1. PtAuCuIn (I-4m2), (100) surface, 9.9 Å film: TASK work function 4.07 eV
2. orthorhombic LaIrIn2(001) surface (Cmcm), 4.1-Å-thick slab: r2SCAN work function 3.84 eV
3. Ag2Cu3 (P4/nmm), (001) surface, 16.4 Å film: PBEsol work function 4.41 eV
4. monoclinic PdGeBi(100) surface (C2/m), 8.8-Å-thick slab: optPBE-vdW work function 4.43 eV
5. CoSi (Pnma), (100) surface, 7.9 Å film: HSE06 work function 5.00 eV; vs lab value: CoSi (P213): work function = 4.87 eV (polycrystal)
6. CoNi, (001) film, ~8 Å slab cut parallel to {10-11} of the hexagonal parent structure, with Mn occupying the outermost Co sites: r2SCAN work function 4.72 eV
7. monoclinic Ca2ScCu9(100) surface (C2/m), 12.2-Å-thick slab: r2SCAN work function 3.24 eV
8. C40 TiSi2 (P6222), (0001) surface, 4.4 Å film: LDA work function 4.26 eV; vs lab value: TiSi2 (Fddd): work function = 3.95 eV
9. TiRhCuSn (F-43m), (110) surface, 4.4 Å film: optB88-vdW work function 4.50 eV
10. hexagonal ZrPdAg(11-20) surface (P63/mmc), 9.4-Å-thick slab: HSE03 work function 4.00 eV
11. Ba2IrO4 (I4/mmm), (001) surface, 13.2 Å film: TM work function 2.11 eV
12. orthorhombic Sr2Cu(010) surface (Pnma), 4.3-Å-thick slab: HSE06 work function 2.54 eV
13. MgZr2, (10-11) film, thickness ~14 Å, Ca replacing the outermost Mg atoms: r2SCAN work function 3.36 eV
14. AlNbC2 (R-3m), (11-20) surface, 9.3 Å film: WC work function 4.28 eV
15. rhombohedral Sc2BiSe(10-10) surface (R-3m), 6.9-Å-thick slab: HSE06 work function 3.87 eV
16. monoclinic Sc4Te4Se(110) surface (C2/m), 11.3-Å-thick slab: HSE06 work function 3.68 eV
17. trigonal Sr2Ni3(10-10) surface (P-3m1), 10.5-Å-thick slab: PBEsol (remark: doubtful: the cells may be in different spin or electronic states, so their differences needn't come from the stated change) work function 2.95 eV
18. PtSe4, Sb_Pt in a sheet, sublattice concentration 1/4: r2SCAN+rVV10 work function 5.04 eV
19. Sr2AgZn (Amm2), (010) surface, 4.5 Å film: PBEsol work function 2.63 eV
20. tetragonal CaCuSn(100) surface (P4/nmm), 4.4-Å-thick slab: SOGGA work function 3.43 eV
21. IrCo3 (P-6m2), (11-20) surface, 6.4 Å film: r2SCAN work function 4.59 eV
22. TiMoReS6, sheet: r2SCAN work function 5.60 eV
23. tetragonal BaPd2Sb2(100) surface (P4/nmm), 7.1-Å-thick slab: r2SCAN+SOC work function 3.73 eV
24. Ca3YZr2N6, (010) film, ~10 Å slab cut parallel to {11-20} of the hexagonal parent structure, with Cd occupying the outermost Ca sites: GAM work function 4.87 eV
25. trigonal Nb10Ge7(10-10) surface (P-31m), 13.4-Å-thick slab: r2SCAN work function 4.63 eV
26. hexagonal Ca3AgGa3Sn2(10-10) surface (P-62m), 6.3-Å-thick slab: PBEsol work function 3.49 eV
27. Cr2B (I4/mcm), (100) surface, 5.1 Å film: PBEsol+SOC (remark: doubtful: the result may owe much to the strain of another method's geometry) work function 3.80 eV; vs lab value: Cr2B (phase not stated): work function = 2.58 eV (298 K)
28. tetragonal Ti4Fe5Ga(110) surface (P4/mmm), 6.2-Å-thick slab: r2SCAN (remark: doubtful) work function 4.53 eV
29. monoclinic Ta2CoSi2(100) surface (C2/m), 4.2-Å-thick slab: r2SCAN work function 4.40 eV
30. tetragonal Ta2Ru(110) surface (P4/mmm), 9.0-Å-thick slab: BEEF-vdW work function 4.71 eV
31. rhombohedral BaPdAgZn(11-20) surface (R3m), 11.2-Å-thick slab: r2SCAN+D3(BJ)-ATM work function 3.03 eV
32. tetragonal CrRh8(100) surface (I4/mmm), 8.0-Å-thick slab: vdW-DF-C09 work function 4.38 eV